Calculated properties

RPBE gives Ge at the Σ9 (114)[1-10] symmetric tilt grain boundary in bcc Mo (one solute atom per 0.84 nm²) (remark: only its sign in r2SCAN was checked against measurements) a Rice-Wang change in the work of separation per solute atom (negative if embrittling) (solute at its most stable site on either fracture surface) of -1.19 eV. LAK on r2SCAN geometries predicts that a Ga atom (neighbours O at 1.83, 1.85, 1.87 and 1.93 Å; nearest metal Zn at 3.19 Å; 2.29 Å from the defect) at interstitial H (charge 0; as H on metal; nearest metals Zn at 1.8 Å, Ga at 2.3 Å, Zn at 2.4 Å, Ga at 2.5 Å and Ga at 3.3 Å) in amorphous InGaZnO4 (cooled at 270 K/ps) (remark: a learned potential made the glass; the structure isn't a minimum in HSE06; the isotropic part lacks core polarization; this form is never the stable one in HSE06) has an isotropic ⁶⁹Ga hyperfine coupling of -61.0 MHz, a principal ⁶⁹Ga hyperfine value (smallest in size) of -58.8 MHz, a principal ⁶⁹Ga hyperfine value (middle in size) of -60.8 MHz and a principal ⁶⁹Ga hyperfine value (largest in size) of -63.3 MHz. PBEsol with a finer k-mesh on r2SCAN+rVV10 geometries gives a hexagonal wurtzite Al0.67Sc0.33N(0001) slab between the Ti-terminated (111) surfaces of two TiN electrodes shorted together (8 cation planes thick, ordered alloy with zigzag chains of the rarer cation, at +2% biaxial strain, rock-salt TiN strained to fit the film, abrupt single-domain model) (remark: the same calculation in HSE06 missed its lab check; a band edge may be pinned at the Fermi level) an electron barrier (interface that the polarization points away from) of 0.30 eV, an electron barrier (interface that the polarization points toward) of 1.23 eV, a hole barrier (interface that the polarization points away from) of 2.27 eV and a hole barrier (interface that the polarization points toward) of 1.34 eV. transition-state theory on ωB97M(2)//PBE0-D3(BJ) gives the gas-phase reaction RhCp(CO)2 + NH3 → Rh(NH2)(CO)2 + CpH (remark: not checked against measurements; the saddle lies below the separated products; the barrier from the reactants' complex may be much higher) a log10 of the rate per molecule in s⁻¹ under 100 Pa of the co-reactant (200 °C) of -14.3, a log10 of the rate per molecule in s⁻¹ under 100 Pa of the co-reactant (300 °C) of -10.7 and a log10 of the rate per molecule in s⁻¹ under 100 Pa of the co-reactant (400 °C) of -8.8. r²SCAN gives GaAs (gallium arsenide) (F-43m, no. 216) (in shear on (001) along [100], other stresses relaxed) a strain normal to the plane (at 1.4% shear strain) of 0.0 %, a strain normal to the plane (at 3.5% shear strain) of 0.1 %, a strain normal to the plane (at 7% shear strain) of 0.5 %, a strain normal to the plane (at 10.5% shear strain) of 1.1 %, a strain normal to the plane (at 14% shear strain) of 1.9 % and a strain normal to the plane (at 17.5% shear strain) of 2.9 %. r²SCAN gives Al-terminated CsCl-type NiAl(100) with 7.6 O atoms per nm², deposited at random and annealed (mean of 2 samples, 131 Å² surface cell) (remark: not checked against measurements) a fraction of reflected electrons that keep their in-plane wavevector of 0.26 and a fraction of electrons reflected into another band of 0.16. HSE06-D3(BJ)//r2SCAN+rVV10 with a ωB97M-V cluster correction predicts that the reaction O-MoCl4* + H2O + H2O → O-MoCl3(OH)* + HCl + H2O (co-reactant's ligand exchange; following O-H* + MoCl5 → O-MoCl4* + HCl; the grafted Mo is bonded to one O of the surface) on α-cristobalite SiO2(101) with 4.9 single silanols per nm² (1.63 nm² cell) (remark: not checked against measurements) has a co-adsorption energy of both molecules before reaction (negative if bound) of -1.41 eV, a reaction energy (from the separated reactants to the separated products) of 0.06 eV, a reaction energy (from the separated reactants to the adsorbed products, before desorption) of -0.75 eV and a desorption energy of both gaseous products of 0.81 eV. PBEsol + non-self-consistent spin-orbit coupling on rescaled r2SCAN geometries gives a freestanding 0.59-nm-thick (101)-oriented thin film of MoSi2 (molybdenum silicide) (I4/mmm, no. 139) (6 atomic layers, both faces Si-terminated and cut 0.99 Å above the next Mo layer) a density of states at the Fermi level of 0.483 states/(eV atom). rev-vdW-DF2 gives NbI4 (niobium iodide) (Cmc2_1, no. 36) a volume of 36.3 Å³ per atom. DD-r2SCAN gives strontium incorporated on the aluminum sublattice in 2H-AlN (in its lowest form at each charge) (remark: not checked against measurements) a transition level above valence band (0/-1) of 1.86 eV, a pressure coefficient of the transition level's height above the valence band (0/-1) of 4 meV/GPa and a pressure coefficient of the transition level's depth below the conduction band (0/-1) of 39 meV/GPa. ωB97X-D3(BJ) predicts that the gas-phase reaction CoCp(CO) + Si(OH)2(OSiH3)2 → CoH(OSi(OH)(OSiH3)2)Cp(CO) (second reactant: a molecular model of a geminal silanol; surface modeled: silica) has a Hirshfeld charge on the Co in the first reactant of 0.15 e, a H-O distance (reacting bond in the second reactant) of 0.96 Å and a H-O Mayer bond order (reacting bond in the second reactant) of 0.93. RPBE//r2SCAN+rVV10 gives the reaction Hf* + iPrOH(g) → Hf(OiPr)* + H* (on O) at a top Hf atom (originally bonded to 6 O) on clean m-HfO2(-111) (1.31 nm² cell) (remark: not checked against measurements) a reaction energy of the ligand's uptake of -0.48 eV. r²SCAN gives an O atom (bonded to 3 In and 1 Ga; 3.40 Å from the defect) at interstitial H (charge +1; as a hydroxyl; nearest metals Ga at 2.5 Å, Ga at 2.6 Å, In at 2.7 Å, In at 2.8 Å and In at 2.9 Å) in a-InGaO (In:Ga = 2:1) (remark: not checked against measurements; a learned potential made the glass; without the cell's charged background, about 0.2 eV higher per unit of positive charge; with the core hole its sign may differ) an initial-state O 1s binding-energy shift (relative to its element's mean in the defect-free film) of 0.14 eV and an initial-state O 1s binding-energy shift (relative to the same atom without the defect) of 0.28 eV. ωB97M-V without VV10//ωB97X-D3(BJ) gives gaseous SeBr (name: selenium monobromide) a dipole moment of 0.38 D. r2SCAN-D4//ωB97X-D3(BJ) predicts that the RuO2F2⁺ + O + 2e⁻ channel in electron ionization of gaseous RuO3F2 (remark: not checked against measurements) has a thermochemical threshold energy at 0 K of 13.24 eV. r2SCAN+rVV10 predicts that wurtzite AlN with Lu on 8.33% of the cation sites ((0001) film at -1% biaxial strain, one quasi-random Al44Lu4N48 cell) (remark: not checked against measurements) has a static permittivity perpendicular to c (at fixed strain) of 8.04 and a static permittivity along c (at fixed strain) of 9.66. ωB97X-D3(BJ) gives the gas-phase reaction Al(CH3CH(CH3)O)(CH3)2 + Si(OH)(OSiH3)3 → Al(CH3CH(CH3)O)(CH3)(OH) + Si(CH3)(OSiH3)3 (second reactant: a molecular model of a lone silanol; surface modeled: silica) a Al-C distance (reacting bond in the first reactant) of 1.95 Å, a Al-C Mayer bond order (reacting bond in the first reactant) of 1.08, a Hirshfeld charge on the Al in the first reactant of 0.61 e, a Si-O distance (reacting bond in the second reactant) of 1.63 Å, a Si-O Mayer bond order (reacting bond in the second reactant) of 1.34 and a Hirshfeld charge on the Si at the reaction site in the second reactant of 0.61 e. r²SCAN predicts that interstitial silicon near the interface of SiO2 on Si3N4 (6.6 Å into the amorphous Si3N4 from interface 2, bonded to 4 N at charge +4, bonded to 1 H + 2 N + 1 Si at charge -2, Fermi level at the VBM of amorphous Si3N4, against Si) (remark: one site in one model; includes a wider rearrangement of the stack; the defect moves or rebonds away from this site; not converged with the cell's size; not checked against measurements) has a formation energy (charge +4) of -2.91 eV and a formation energy (charge -2) of 5.21 eV. rev-vdW-DF2 predicts that the reaction Ni(dmap)* → Ni(CH3N(CH2)CH2CH(CH3)O)* + H* on Ni(111) (dmap: 1-dimethylamino-2-propoxide) (remark: this method puts whole depositions too far uphill) has a reaction energy (each species adsorbed separately) of 0.02 eV. HSE06 predicts that TaReSi (tantalum rhenium silicide) (Ima2, no. 46) (r2SCAN structure, axes c < a < b) has a ballistic conductance per area (across the (111) plane) of 0.132 ×10¹⁵ S/m². r2SCAN + dilute-defect thermodynamics predicts that an aluminum-on-platinum antisite defect in Pt-Al compound PtAl (P2_13, no. 198) (remark: not checked against measurements) has an effective (Arrhenius) formation energy at 300 °C (stoichiometric crystal) of 2.43 eV, an effective (Arrhenius) formation energy at 300 °C (0.2 at.% excess Al) of 0.00 eV and an effective (Arrhenius) formation energy at 300 °C (0.2 at.% excess Pt) of 3.98 eV. r2SCAN+rVV10 gives the reaction P-O + H2 → P-H + H-O of one molecule with one P-O bond in BPSG (Si28B6P4O75 model, Si:B:P = 14:3:2) (at one 1.57 Å bond picked as typical, with the attacked P bonded to 4 O, and the leaving O to 1 P and 1 Si at an angle of 128° to the bond, in the product) (remark: the glass is a bond-switching model) a Bader charge of the attacked P of 3.49 e, a Bader charge of the leaving O of -1.45 e, a Bader charge of the molecule's attacking H of -0.50 e and a Bader charge of the transferred H of 0.64 e. RPBE//r2SCAN+rVV10 predicts that the etch step (*N)2(*NH)ZrF + HF(g) + H2O(g) → (*N)2ZrF2···*NH2 + H2O(g) (HF adding across the Zr-N back bond (to *NH), with H2O as the proton's relay; Zr in place of the reacting Si atom; the site also has a dative bond to *NH) on β-Si3N4(0001) with surface group densities of 6.0 nm⁻² for NH2 and 6.0 nm⁻² for NH (1.50 nm² cell) (remark: r2SCAN+rVV10 missed its lab check on barriers) has an activation barrier (from the adsorbed state) of 0.41 eV, a transition-state energy (relative to the separated reactants) of 0.15 eV and a reverse barrier (from the adsorbed products) of 0.92 eV. DD-RSH-CAM predicts that phosphorus incorporated on the oxygen sublattice in paratellurite (TeO2) (remark: this charge state isn't settled) has a distance from the P atom to its nearest neighbour, O (charge +5) of 1.48 Å, a displacement of the P atom from the lattice site (charge +5) of 1.70 Å, a distance from the P atom to its nearest neighbour, O (charge +2) of 1.49 Å, a displacement of the P atom from the lattice site (charge +2) of 1.19 Å, a distance from the P atom to its nearest neighbour, Te (charge -1) of 2.39 Å and a displacement of the P atom from the lattice site (charge -1) of 0.61 Å. r2SCAN + Landauer transport predicts that a junction of two B20-phase CoSi(001) electrodes separated by a layer of O with an areal density of 7.8 atoms nm⁻² (listed from the bottom up, close-packed rows parallel) (remark: this method missed its lab check on sharp joins of pure metals; an idealized interface; sensitive to the cell, as the crystal has few channels; a lower structure may exist) has a specific resistance of one spin channel alone (spin up) of 93.1 fΩ m² and a specific resistance of one spin channel alone (spin down) of 795 fΩ m². RPBE gives Ta (Im-3m, no. 229) (under a constant hydrostatic pressure of 4 GPa, in tension along [111], other stresses relaxed, stress and strain counted from the hydrostatic state) (remark: not checked against measurements; in r2SCAN an instability sets in before the peak) an ideal tensile strength (first peak of the true stress) of 29.3 GPa and an engineering tensile strain at the peak stress of 35 %. HSE06-D3//r2SCAN+rVV10 gives SiMe3(OMe) adsorbed on hydroxylated monoclinic ZrO2(-111), with 4.5 bridging OH per nm² (coverage 0.75 per nm², intact) (remark: not checked against measurements; a bond of the surface opens) an adsorption energy (negative if bound) of -1.21 eV. scalar-relativistic MP2 predicts that an isolated pair of neutral Cr and Re atoms (lowest electronic state found, relative to the separate atoms) (remark: not checked against measurements; lacks spin-orbit coupling, which matters here; less sure, as one determinant describes the pair poorly; far from CCSD(T), as second order isn't enough) has an interaction energy (1.6 Å apart) of -2.764 eV. CCSD(T)//ωB97X-D3(BJ) predicts that the gas-phase ligand exchange ZnCl2 + SiH3N(CH3)2 → Zn(N(CH3)2)Cl + SiH3Cl (remark: not checked against measurements) has a reaction enthalpy at 298 K of 68.7 kJ/mol. r2SCAN+rVV10 gives t-phase (P42/nmc) ZrO2 with La and Ce dopants on 6.25% and 3.12% of the cation sites and compensating vacancies on 1.56% of the O sublattice (stress-free, one quasi-random Zr29La2CeO63 cell) an effective coordination number of La of 7.9, a mean bond length of La of 2.428 Å, an effective coordination number of Zr of 6.7, a mean bond length of Zr of 2.155 Å, an effective coordination number of Ce of 7.7 and a mean bond length of Ce of 2.319 Å. r2SCAN-D4/SMD//B3LYP-D4 gives the aqueous-phase reaction of H2O with Si(OH)3-SiH3 (Si cluster model) that breaks the Si-Si bond (2 further explicit waters, in pure water, associative path) (remark: this method missed its lab check; in ωB97M-V/SMD it lies below a neighboring minimum, so is no barrier from that side) a Gibbs energy of the first transition state relative to the separated reactants (Si-O forms and 2 H transfers, 25 °C) of 78.2 kJ/mol, a Gibbs energy of the second transition state relative to the separated reactants (H transfer, 25 °C) of 76.8 kJ/mol and a Gibbs energy of the fourth transition state relative to the separated reactants (H transfer, 25 °C) of 66.5 kJ/mol. r2SCAN+rVV10 predicts that Al(tBu)3 adsorbed on bare Cu(111) (coverage 0.67 per nm², intact) has a net Bader charge on the adsorbate of -0.09 e and a work function change on adsorption of -0.39 eV.